{"formula": "interstitial C at the asymmetric 35.4° grain boundary (1 -4 1)/(-11 -4 5) (Σ27) in fcc Cu", "case": "site ranked 3 of 65 from the most stable by a learned potential, 1.23 solute atoms per nm²", "xc": "r²SCAN", "shortest C-Cu distance [Å]": 2.01, "Bader charge of the C solute [e]": -1.03, "Voronoi volume of the C solute [Å³]": 7.7}